{"formula": "Sc3AuO", "sg": "Imma", "case": "(110) surface", "xc": "r2SCAN", "E_vac − EF [eV]": 4.09}
{"formula": "Be1 Hg4 S5", "sg": "I4̄", "xc": "r2SCAN", "bulk elastic modulus [GPa]": 65}
{"formula": "Nb1 O5 Ta1", "sg": "Pnma", "xc": "r2SCAN+rVV10", "formation energy [eV/atom]": -2.89}
{"formula": "FeIrO4", "sg": "Cmmm", "case": "temperature: 300", "xc": "Boltzmann equation in the hybrid HSE06", "remark": "without scattering by spins", "HSE06 lattice thermal conductivity κ_lat at 300 K, averaged over x, y and z [W/(m K)]": 28.39, "phonon thermal conductivity κph in the direction where it is lowest, from the Boltzmann equation with HSE06 at 300 K [W/(m K)]": 15.37, "max-to-min anisotropy ratio of the phonon thermal conductivity at 300 K from HSE06 BTE calculations": 3.05}
{"formula": "gamma-S3O9", "sg": "Pna21", "xc": "r2SCAN+rVV10", "magnetic moment per atom [μB per atom]": 0.00}
{"formula": "Cd2 P3 Sb1 Sn2", "sg": "C2", "case": "(001) slab", "xc": "r2SCAN", "remark": "may be polar", "specific surface energy [J/m2]": 0.63}
{"formula": "Al1 O3 Sc1", "sg": "R3̄", "xc": "r2SCAN", "magnetic moment per atom [μB per atom]": 0.00}
{"formula": "CsSmSe4", "sg": "P4/nbm", "xc": "r2SCAN+rVV10", "formation energy [eV/atom]": -1.40}
{"formula": "beta-As₂Te₃", "xc": "AMSET without the carriers' screening of phonons (r2SCAN's bands fitted to HSE06's, with spin-orbit coupling)", "μe (AMSET, 900 K) [cm² V⁻¹ s⁻¹]": 114, "n-type Seebeck coefficient S (10¹⁹ cm⁻³, 900 K, AMSET) [μV K⁻¹]": -265, "electron mobility μe at 900 K along the second-highest-mobility axis (AMSET) [cm² V⁻¹ s⁻¹]": 147, "inverse electron lifetime due to polar phonons in the impurity-free crystal at 900 K [per ps]": 63.5, "Fröhlich scattering fraction for electrons in the impurity-free crystal at 900 K [%]": 82, "electrical conductivity at an electron concentration of 10¹⁹ cm⁻³ and 900 K (AMSET) [S/cm]": 278}
{"formula": "Zr4Re2N", "sg": "Fd-3m", "xc": "G₀W₀@r2SCAN", "τe at 2 eV (G₀W₀) [fs]": 10.0, "electron λ_inel (2 eV, G₀W₀) [nm]": 1.7, "electron λ_inel (5 eV, G₀W₀) [nm]": 0.4, "τh at 2 eV (G₀W₀) [fs]": 4.0, "inelastic mean free path (IMFP) of 2 eV holes from G₀W₀ [nm]": 0.5}
{"formula": "Cl6 Hg3 Se2 Zr1", "sg": "P2₁/c", "xc": "AMSET (on r2SCAN's bands)", "μe in the photodiode [cm² V⁻¹ s⁻¹]": 3.6, "μh (photodiode) [cm² V⁻¹ s⁻¹]": 1.1}
{"formula": "Co9Ge4B2", "sg": "I-42m", "case": "(001) surface", "xc": "r2SCAN", "specific surface energy [J/m2]": 1.66}
{"formula": "Ag2 Mg1 Sr2", "sg": "C2/c", "xc": "r2SCAN", "bulk elastic modulus [GPa]": 33}
{"formula": "inverse perovskite Sr₃GeO", "sg": "Pnma", "xc": "r2SCAN", "maximum acousto-optic figure of merit M2 for longitudinal waves [10⁻¹⁵ s³/kg]": 87.50, "maximum Brillouin figure of merit n⁷p²/(ρv) [10⁻⁹ m² s/kg]": 5728, "pressure coefficient of the mean refractive index [10⁻³ per GPa]": 18.81, "highest photoelastic stress coefficient [per TPa]": 44.27}
{"formula": "RuSb", "sg": "Pnma", "xc": "G₀W₀@r2SCAN", "τe at 2 eV (G₀W₀) [fs]": 6.3, "electron λ_inel (2 eV, G₀W₀) [nm]": 2.8, "electron λ_inel (5 eV, G₀W₀) [nm]": 1.2, "τh at 2 eV (G₀W₀) [fs]": 2.5, "inelastic mean free path (IMFP) of 2 eV holes from G₀W₀ [nm]": 0.6}
{"formula": "Al3 Zr2", "sg": "Fdd2", "xc": "r2SCAN", "density [g cm⁻³]": 4.70, "energy relative to competing phases [meV atom⁻¹]": 8, "cohesive energy Ec [eV/atom]": 5.01, "D(EF) [per eV per atom]": 0.49, "expt.": "density = 4.7 g/cm³ (X-ray density)"}